With DFT-r2SCAN, we obtain for V3W2Ru [P4/mmm] a NN V–Ru separation of 2.62 Å and a NN V–W separation of 2.64 Å. With DFT-r2SCAN, we obtain for Hg4CdF12 [I4/mmm] a NN Hg–F separation of 2.13 Å and a NN Cd–F separation of 2.37 Å.